DFT results

- N$_{2}$SiZn [R3m, no. 160], (11$\bar{2}$0) facet, slab thickness = 7.6 Å: DFT (PBEsol) ionization energy 5.57 eV
- alpha-O$_{5}$V$_{2}$: r²SCAN+rVV10 formation energy -2.49 eV/atom; vs expt.: formation enthalpy = -1552 kJ/mol (298 K)
- alpha-NaAlO2 [R-3m], Pb substituting for Al, under +1.2% of biaxial strain in the (0001) plane (on the ordered crystal's own axes), 1 in 7: DFT (PBE) net spin moment of the cell 0.926 μB, largest spin moment on one atom 0.150 μB
- Ge$_{2}$NiPd [P2$_{1}$/m, no. 11], (010) facet, slab thickness = 3.5 Å: DFT (PBE) work function 4.66 eV
- scheelite-type GeO$_{4}$Zr, (001) facet, slab thickness = 7.9 Å: PET-OMat-S (machine-learned potential) surface energy 0.84 J/m2
- CoPtNiAl3 [C2/m], Pd substituting for Pt, 1 in 4: DFT (r2SCAN) density of states within about 0.4 eV of the Fermi level 0.302 states/eV per atom, spin polarisation near the Fermi level -16.77 %, largest spin moment on one atom 1.338 μB
- C$_{4}$NbTi$_{3}$ [R$\bar{3}$m, no. 166], neutral carbon vacancy (next to 6 Ti), 32-atom host supercell, chemical potentials taken from the elemental phases: MACE-MPA-0 (machine-learned potential) formation energy 0.68 eV
- AlInO$_{3}$ [R3m, no. 160], (11$\bar{2}$0) facet, slab thickness = 8.1 Å: DFT (PBEsol) surface energy 1.39 J/m2
- As$_{3}$Li$_{4}$PZn$_{4}$ [P$\bar{4}$3m, no. 215]: PBE+D3 computed widest gap near the Fermi level 0.715 eV, computed gap between filled and empty levels 0.715 eV
- CCrNZr [P3m1, no. 156]: DFT (PBEsol) lattice constant a 3.019 Å, lattice constant c 5.396 Å, density 6.600 g/cm³, mean distance to the nearest neighbour 2.136 Å, shortest distance between two atoms 2.067 Å
- Li4AgCuSb2 [R3m], (11-20) surface, 9.2 Å film: DFT (PBE) surface energy 0.45 J/m2
- MoO$_{6}$Re [P4/mmm, no. 123]: PBE+U density of states within about 0.4 eV of the Fermi level 0.161 states/eV per atom
- Al$_{5}$Mn$_{2}$ [P4/mbm, no. 127]: DFT (LDA) net magnetic moment 0.58 μB/atom
- pseudobrookite-type MgO$_{5}$Ti$_{2}$, (001) facet, slab thickness = 5.0 Å: DFT (PBEsol) ionization energy 6.00 eV
- θ-Al2O3 [C2/m], (110) surface, 8.6 Å film: PBE0@PBE ionization energy 8.22 eV
- ordered Hf$_{0.5}$Ti$_{0.5}$N [P4/mmm, no. 123], substitutional tin on the titanium site, 1 out of 8: DFT (LDA) substitution energy 6.34 eV
- FeLiP [P4/nmm, no. 129]: TPSS density of states within about 0.4 eV of the Fermi level 0.496 states/eV per atom
- tetragonal WSi2 [I4/mmm]: r²SCAN+SOC (remark: doubtful: it includes the strain energy of another functional's geometry) formation energy -0.29 eV/atom; vs expt.: formation enthalpy = -22.2 kcal/mol, or -0.321 eV/atom (298 K)
- HfMoN$_{2}$ [P$\bar{6}$m2, no. 187]: AM05 density of states within about 0.2 eV of the Fermi level 0.278 states/eV per atom, mean Fermi velocity 2.385 10⁵ m/s
- AlIn$_{2}$P$_{2}$Sb [Imm2, no. 44], (010) facet, slab thickness = 4.3 Å: DFT (LDA) ionization energy 4.71 eV
- Al$_{5}$As$_{2}$P$_{2}$Sb [Imm2, no. 44], (010) facet, slab thickness = 8.1 Å: DFT (r2SCAN) electron affinity 4.18 eV
- HfS$_{4}$V [P2/m, no. 10], 2D sheet, thickness 1 layer: PBE+D3(BJ) cleavage energy 0.51 J/m2
- Ag [R$\bar{3}$m, no. 166], (0001) facet, slab thickness = 21.3 Å: vdW-DF-cx (remark: doubtful) work function 4.69 eV; vs expt.: Ag (phase not stated): work function = 4.3 eV (vacuum work function)
- TaRu2Al [P4/mmm]: DFT (r2SCAN) (remark: doubtful: it includes the strain energy of another functional's geometry) formation energy -0.74 eV/atom
- Al$_{6}$As$_{8}$GaSi [Pmm2, no. 25], well-separated dopants: DFT (PBEsol) (remark: doubtful) interaction energy of the pair (negative for attraction) -0.154 eV
- C$_{6}$MoTa$_{5}$ [C2/m, no. 12], (100) facet, slab thickness = 9.4 Å: DFT (r2SCAN) (remark: doubtful: it includes the strain energy of another functional's geometry) surface energy 3.22 J/m2
- ordered Sn$_{0.25}$Ge$_{0.75}$Te [Cm, no. 8]: DFT (PBEsol) computed band gap 0.31 eV
- ordered Sn$_{0.5}$Si$_{0.5}$O$_{2}$ [P2$_{1}$, no. 4]: SevenNet-0+D3(BJ) (machine-learned potential) (remark: doubtful: it relaxed to a cell whose proportions differ from the given one's by over 8%) shear modulus (Hill average) 21.90 GPa, Young's modulus (Hill average) 51.33 GPa, highest zone-centre vibration of the computed cell 1061 cm⁻¹, Poisson's ratio (Hill average) 0.172, longitudinal speed of sound in a polycrystal 3.695 km/s, transverse speed of sound in a polycrystal 2.326 km/s
- ordered Si$_{0.75}$Ge$_{0.25}$O$_{2}$ [Cmmm, no. 65], substitutional bismuth on the silicon site (site 2 of 2), 1 out of 6: DFT (LDA) (remark: doubtful: it includes the strain energy of another functional's geometry) substitution energy 8.80 eV
- CdZn$_{5}$ [P$\bar{6}$m2, no. 187], neutral zinc vacancy (site 3 of 3), 24-atom host supercell: DFT (LDA) density of states within about 0.4 eV of the Fermi level 0.256 states/eV per atom
- Bi$_{3}$SbTe$_{6}$ [Pm, no. 6], 2D sheet, layer count 2: r²SCAN+rVV10 computed band gap 0.68 eV
- orthorhombic F$_{2}$Sn, (001) facet, slab thickness = 16.5 Å: DFT (PBE) (remark: doubtful: the cells may differ in a second way, such as a distortion that only some of them made, so their differences needn't come from the stated change) electron affinity 2.25 eV